DFT results

As measured, V (Im-3m) has a longitudinal speed of sound of 6.03 km/s (bcc, polycrystal, powder-sintered, textured), a transverse speed of sound of 2.78 km/s (polycrystal, 293 K) and a Debye temperature of 399 K (0 K, from elastic constants). PET-OMat-S (machine-learned potential) gives bcc vanadium a longitudinal wave velocity of the polycrystalline aggregate of 5.372 km/s, a transverse wave speed cT in a polycrystalline solid of 1.371 km/s and a ΘD (elastic) of 196.0 K.
GGA-PBEsol predicts that a neutral Fe-on-Cu antisite (Fe(Cu)) in quadruple perovskite SrFe4Cu3O12 (40-atom cell) has an electronic DOS in a window of about ±0.4 eV centered on the Fermi energy of 0.599 states/eV per atom, a spin polarization P close to the Fermi level of -26.40 %, a total magnetic moment per cell of 21.5 μ_B and a maximum local spin moment of 2.829 μ_B.
mBEEF gives the MnPtCuAl (110) surface (F-43m) (10.6 Å film) a magnetic moment of 1.06 Bohr magnetons per atom.
HSE06 gives the IrRh2Pt (110) surface (P4/mmm) (3.8 Å film) a work function Φ of 5.55 eV.
r²SCAN gives C substituting for N in V3AsN (Cmcm) (1 in 6) a substitutional energy of 1.11 eV.
HSE06 gives In replacing Cd (In(Cd)) (next to 4 Te) in Cd3Hg2STe4 (P1) (1 in 9) (remark: doubtful) a substitutional energy of 0.87 eV.
r²SCAN predicts that Nb3MoAl4 (I4mm) has a transverse wave speed cT in a polycrystalline solid of 3.320 km/s and a ΘD (elastic) of 431.6 K.
LDA gives Mg4Cd2Y3Ag3 (Imm2) an electronic DOS in a window of about ±0.4 eV centered on the Fermi energy of 0.488 states/eV per atom.